First-principles data

Within r2SCAN+rVV10, the reaction MoCl5 → MoCl4* + Cl* at a full inhibitor layer of butanethiol (bound by BuSH → C4H9S* + ½ H2; 6.5 per nm²) on clean NiAl(110) surface (0.92 nm² cell) (remark: a surface atom is drawn up, over an unknown barrier; an unconfirmed saddle; the inhibitors move aside, over an unknown barrier) is found to have a Bader charge of the reacting Al atom at the transition state of 1.69 e, a Bader charge of the reacting Mo atom at the transition state of 1.46 e and a Bader charge of the reacting Cl atom at the transition state of -0.82 e. Within r2SCAN+rVV10, the reaction C8H17S* + H2 → OctSH + H* at a full inhibitor layer of 1-octanethiol (bound by OctSH + OH* → C8H17S* + H2O; 4.5 per nm²) on amorphous Al2O3 with 7.2×10¹⁴ OH/cm² (1.11 nm² cell) (remark: one patch of a glass that a learned potential made; the slab has a lower form) is found to have a Bader charge of the reacting Al atom at the transition state of 2.56 e and a Bader charge of the reacting S atom at the transition state of -0.48 e.